Calculated properties

At the r2SCAN+U level, BaVSi$_{2}$O$_{6}$ (I4/m, no. 87) (remark: the magnetic order is undecided) shows a magnetic moment per atom of 0.00 μB/atom.
At the PBEsol+DMFT at 600 K with a fixed double counting level, Rh2RuO6 (P42/mnm) (double counting: fixed, bands: pbesol, kelvin: 600) shows a DMFT magnetic-ion character of the band-edge states (lesser of the two edge values, 0 if there is no gap or a broad band defines it) of 0.00 %.
At the DFT-HSE06 level, NaBaTaTcO$_{6}$ (F-43m, no. 216) shows a theoretical energy band gap of 1.61 eV.
At the DFT-r2SCAN level, K$_{4}$(SeS)(CO$_{3}$) (P3m1, no. 156) shows a cell volume per atom of 23.4 Å^3/atom.
At the DFT-r2SCAN level, the (511) surface plane of lithia (Fddd, no. 70) (remark: perhaps lowered by a distortion) shows a surface energy σ of 0.09 J m-2.
According to DFT-r2SCAN, Ba$_{2}$Ag$_{2}$WTe$_{5}$ (P-1, no. 2) has a formation energy of -0.85 eV atom⁻¹.
At the r2SCAN+rVV10 level, Ti$_{2}$RuO$_{7}$ (P2$_{1}$/c, no. 14) shows a formation energy of -2.36 eV atom⁻¹.
At the DFT-r2SCAN level, CaPt$_{3}$P$_{2}$F$_{2}$ (C2/m, no. 12) shows a density of 9.33 g/cm³, a formation energy ΔE$_{cp}$ relative to the most competing phases of 123 meV/atom, a cohesive energy of 5.27 eV atom⁻¹ and a N(E$_{F}$) of 0.24 per eV per atom.
At the DFT-r2SCAN level, FeRuSi$_{2}$ (P2$_{1}$, no. 4) shows a bulk modulus K of 202 GPa.
According to DFT-r2SCAN, RhRu$_{2}$O$_{6}$ (Pnnm, no. 58) has a magnetic moment per atom of 0.00 μB/atom.
According to DFT-r2SCAN, Cs4RbAu4 (I4/m) (remark: the magnetic order is undecided) has a maximum local magnetic moment of 0.02 μ_B, a μ$_{0M}$ of 0.01 T and a spin polarization ratio at the Fermi energy (absolute value) of 0.00 %.
At the DFT-r2SCAN level, the (10-11) surface plane of Sc$_{2}$Be$_{2}$C$_{2}$S (P6$_{3}$/mmc, no. 194) (remark: may be polar) shows a surface energy σ of 1.53 J m-2.
According to r2SCAN+rVV10, Fe$_{4}$VSe$_{5}$ (C2/m, no. 12) has a density of 5.36 g/cm³, a formation energy ΔE$_{cp}$ relative to the most competing phases of 207 meV/atom, a cohesive energy of 4.13 eV atom⁻¹ and a N(E$_{F}$) of 0.65 per eV per atom.
At the DFT-r2SCAN level, KCuMnS2 (I-4m2) shows a density of 3.61 g/cm³, a formation energy ΔE$_{cp}$ relative to the most competing phases of -17 meV/atom and a cohesive energy of 3.81 eV atom⁻¹.
According to r2SCAN+U, Fe4Ge3O12 (P1) has a density of 5.17 g/cm³ and a formation energy ΔE$_{cp}$ relative to the most competing phases of 158 meV/atom.
Experimentally, KAuO2 (Pmmm) has a density of 7.06 g/cm³ (X-ray powder diffraction). According to DFT-r2SCAN, potassium aurate(III) (Cmcm, no. 63) has a density of 5.84 g/cm³, a formation energy ΔE$_{cp}$ relative to the most competing phases of 12 meV/atom and a cohesive energy of 3.39 eV atom⁻¹.